Crystal; Space group; Theory; Remark; Result
SrSn2Si2; P-3m1; DFT-PBEsol; doubtful; "intraband plasma energy for polarisation parallel to the basal plane 4.659 eV; intraband plasma energy for polarisation parallel to the c axis 2.351 eV; ρ_0 × λ (∥ c) 59.78 10⁻¹⁶ Ω m²"
Bi₂GeSe₂Te₂; I4̄m2; PET-MAD-S 1.6 (machine-learned potential); without LO-TO splitting; top zone-centre optical mode 141 cm⁻¹
NbSi₄Ti₂Zr; Pmmm; PET-MAD-S 1.6 (machine-learned potential); -; average volume per atom 16 Å³ per atom
ordered CdS₀.₅Se₀.₅; R3̄m; PBE+D3(BJ); -; calculated E_gap 0.0 eV